Calculated properties

r2SCAN+rVV10 predicts that Co(CO)3(NO) adsorbed on TiN (100), bare (1.16 nm² periodic slab model) (remark: its electronic state is in doubt; the adsorbed molecule has a nearly broken bond) has a d_min(N_molecule–Ti_surface) of 1.87 angstrom, a d_min(O_molecule–Ti_surface) of 1.91 angstrom, a d_min(Co_molecule–Ti_surface) of 2.92 angstrom, a percentage elongation of the most stretched Co-N bond of the adsorbate of 23 % and an adsorbate net charge from Bader analysis of -1.91 e.